formula; system; functional; remark; result
clean beta-phase Si3N4(0001) substrate after NH2 adsorption; coverage 0.67 per nm², intact; r²SCAN+rVV10; "not checked against measurements; the surface is metastable, as it has a lower form"; Ead (negative values indicate attraction to the surface) -3.44 eV
CH3CHCH2 adsorbed on Rh(111) precovered with 4.0 CH3C per nm²; 1.01 nm² cell; rev-vdW-DF2; this method missed its lab check on clean surfaces; "adsorption energy, with more negative values meaning stronger binding -1.07 eV; E_ads − E_ads(clean surface), positive if weaker 0.21 eV"
Si2Cl6(ads) on NiSi(111) with Ni/Si termination; -; optB88-vdW//rev-vdW-DF2; the same calculation in rev-vdW-DF2 missed its lab check; "adsorption energy, with more negative values meaning stronger binding -0.71 eV; formation energy relative to HCl(g), SiH4(g) and H2(g) -5.62 eV"
Ru(EtCp)2 adsorbed on Si0.5Ge0.5(100)-(2×1), with one Cl on each dimer atom; coverage 0.82 per nm², intact; rev-vdW-DF2//r²SCAN+rVV10; "not checked against measurements; the gap nearly closes, so it's sensitive to the cell and method; one random arrangement of the alloy"; Ead (negative values indicate attraction to the surface) -0.64 eV
SiCl2(ads) on Ti5Si3(0001) with Si/Ti termination; -; r²SCAN+rVV10//rev-vdW-DF2; "the same calculation in rev-vdW-DF2 missed its lab check; run without spin, with rev-vdW-DF2's change with spin added; the program warned about an electronic state; some starts fell apart, so it may be short-lived"; "adsorption energy, with more negative values meaning stronger binding -3.90 eV; formation energy relative to HCl(g), SiH4(g) and H2(g) -3.82 eV"
HCHO adsorbed on the Si-terminated (112) surface of tetragonal MoSi2; -; optB88-vdW//rev-vdW-DF2; the same calculation in rev-vdW-DF2 missed its lab check; "adsorption energy, with more negative values meaning stronger binding -1.82 eV; formation energy relative to CH4(g), H2O(g) and H2(g) 0.44 eV"
NH3 adsorbed on hydroxylated monoclinic HfO2(-111), with 2.3 terminal OH, 2.3 bridging OH and 2.3 H2O per nm²; coverage 0.76 per nm², intact; r²SCAN+rVV10; not checked against measurements; Ead (negative values indicate attraction to the surface) -1.20 eV
MeNH2 adsorbed on bare RuAl(110); coverage 1.00 per nm², intact; RPBE; the same calculation in r2SCAN+rVV10 missed its lab check; Ead (negative values indicate attraction to the surface) -0.66 eV